Computed values

r²SCAN run on La₂Ni₃Ge₅ (Ibam, orthorhombic) finished: mean atomic volume = 18 Å³ per atom
r²SCAN run on Co₃Ni₃Cu (P6₃/m, hexagonal) finished: average Bader volume per Co atom = 10.6 Å^3, average Bader volume per Ni atom = 10.9 Å^3, average Bader volume per Cu atom = 10.7 Å^3